Computed values

Crystal & Space group & Method & Result \\
\hline
Zr5CSb3 & P63/mcm & DFT-r2SCAN & average net Bader charge per Zr atom 1.34 e; average net Bader charge per C atom -2.00 e; average net Bader charge per Sb atom -1.56 e \\
Ba$_{4}$AuIn$_{2}$ & I4/mmm, tetragonal & DFT-r2SCAN & average net Bader charge per Ba atom 1.05 e; average net Bader charge per Au atom -1.56 e; average net Bader charge per In atom -1.32 e \\
Mg$_{3}$RhAu$_{2}$Ga$_{3}$ & P$\bar{6}$2m, hexagonal & DFT-r2SCAN & average net Bader charge per Mg atom 1.61 e; average net Bader charge per Rh atom -1.41 e; average net Bader charge per Au atom -1.76 e; average net Bader charge per Ga atom 0.03 e \\
Zr3NiIr2Ga2Al & Amm2 & DFT-r2SCAN & average net Bader charge per Zr atom 1.68 e; average net Bader charge per Ni atom -1.59 e; average net Bader charge per Ir atom -2.31 e; average net Bader charge per Ga atom -0.14 e; average net Bader charge per Al atom 1.45 e \\
C$_{22}$H$_{28}$I$_{4}$N$_{4}$O$_{2}$PtS$_{2}$ & P$\bar{1}$, triclinic & r2SCAN+rVV10 & average net Bader charge per N atom -1.30 e; average net Bader charge per H atom 0.11 e; average net Bader charge per Pt atom 0.07 e; average net Bader charge per C atom 0.23 e; average net Bader charge per O atom -1.21 e; average net Bader charge per S atom 0.10 e \\
AgPbBr$_{4}$ & P2$_{1}$/c, monoclinic & r2SCAN+rVV10 & average net Bader charge per Ag atom 0.66 e; average net Bader charge per Pb atom 1.22 e; average net Bader charge per Br atom -0.47 e \\
SrPdBr4 & I-4m2 & r2SCAN+rVV10 & average net Bader charge per Sr atom 1.62 e; average net Bader charge per Pd atom 0.44 e; average net Bader charge per Br atom -0.51 e \\
RbNiH$_{3}$ & P6$_{3}$/mmc, hexagonal & DFT-r2SCAN & average net Bader charge per Rb atom 0.80 e; average net Bader charge per Ni atom 0.41 e; average net Bader charge per H atom -0.40 e \\
Ba$_{2}$GaSn$_{2}$ & C2/m, monoclinic & DFT-r2SCAN & average net Bader charge per Ba atom 1.17 e; average net Bader charge per Ga atom -0.40 e; average net Bader charge per Sn atom -0.97 e \\
La$_{5}$Pd$_{2}$In & I4/mcm, tetragonal & DFT-r2SCAN & average net Bader charge per La atom 1.06 e; average net Bader charge per Pd atom -1.70 e; average net Bader charge per In atom -1.89 e \\
BaLaCrTiO6 & F-43m & r2SCAN+U & average net Bader charge per Ba atom 1.56 e; average net Bader charge per La atom 2.18 e; average net Bader charge per Cr atom 1.88 e; average net Bader charge per Ti atom 2.35 e; average net Bader charge per O atom -1.33 e \\
TbH2Br & R-3m & r2SCAN+rVV10 & average net Bader charge per Tb atom 1.90 e; average net Bader charge per H atom -0.63 e; average net Bader charge per Br atom -0.65 e \\
Sr$_{6}$In$_{5}$Ga & Cmmm, orthorhombic & DFT-r2SCAN & average net Bader charge per Sr atom 1.28 e; average net Bader charge per In atom -1.26 e; average net Bader charge per Ga atom -1.33 e \\
La$_{2}$RuIn$_{3}$ & P6$_{3}$/mmc, hexagonal & DFT-r2SCAN & average net Bader charge per La atom 1.26 e; average net Bader charge per Ru atom -1.09 e; average net Bader charge per In atom -0.48 e \\
MgPtAuIn & P4mm & DFT-r2SCAN & average net Bader charge per Mg atom 1.64 e; average net Bader charge per Pt atom -1.33 e; average net Bader charge per Au atom -1.08 e; average net Bader charge per In atom 0.77 e \\
NaV$_{2}$SbO$_{8}$ & C2/m, monoclinic & DFT-r2SCAN & average net Bader charge per Na atom 0.91 e; average net Bader charge per V atom 2.28 e; average net Bader charge per Sb atom 3.16 e; average net Bader charge per O atom -1.08 e \\